Calculated properties

compound; space group; theory; me* [m_0]
ZrPb2GeO6; Amm2; optB86b-vdW; 0.61